Simulation summary

Within r2SCAN+rVV10 on r2SCAN geometries, cleavage through a sheet of interstitial H in the (10-10) plane of Si3N4 in P63/m (β-Si3N4-type structure, 9.06 H per nm² or 2 per primitive cell of the plane, neutral cell, cut between atomic planes 1.24 Å apart, with Si outermost on both sides) (remark: not checked against measurements) is found to have a change in the rigid work of separation per H atom (from the pure crystal's) of -2.62 eV, a peak traction (in rigid separation, estimated at r2SCAN's peak opening) of 29.0 GPa and a relative change in the peak traction (from the pure crystal's, estimated at r2SCAN's peak opening) of -49.6 %.